Simulation summary

Zn8S3Te5 (space group Pm), Cu substituting for Zn (site 6 of 8), 1 in 16 | SG4 | substitutional energy 0.85 eV